Task: estimate the HSE result for the (010) surface of Pb3CdSeTe3 (Amm2) (8.8 Å film).
Answer: E_surf 0.23 J m⁻²

Q: What does r2SCAN+D3(BJ) give for the (110) surface of bismuth pyrotitanate (Bi2Ti2O7) (C2/m) (5.6 Å thick film)?
A: The E_surf is 0.89 J m⁻².